Computed values

N vacancy near the interface of SiO2 deposited on the polar faces of Al0.25Ga0.75N, d = 3.2 Å from interface 2 into Al0.25Ga0.75N, (000-1) N-face of Al0.25Ga0.75N abutting SiO2, NN: 2 Al + 2 Ga; r2SCAN (remark: one site in one model; includes a wider rearrangement of the stack; the same calculation in HSE06 missed its lab check); (+3/+2) charge transition level above the VBM of Al0.25Ga0.75N 0.67 eV